Calculated properties

crystal, space group, case, theory, calculated electronic band gap [eV]
Ba6NaCd2In3, Immm, "+2% biaxial strain in the (010) plane, other dimensions held", HISS+SOC, 0.0
VClBr3, Pmn21, at 4 GPa, sX-LDA, 1.6
Ga5AlP2As4, R3, +3.6% uniaxial strain along [1-100], LDA, 0.5
Sr2AuN, R-3m, -, PBEsol+D3(BJ), 0.5
Li2CdGeSe2S2, P1, -, PBEsol+U, 2.1
Sr2GeO4, Ama2, "-3% biaxial strain in the (010) plane, other dimensions held", r²SCAN, 4.1
WAlO4, C2/m, +1% biaxial strain in the (001) plane, r²SCAN+SOC, 1.4
Pb4SSe2Te, R3m, -, LDA, 0.2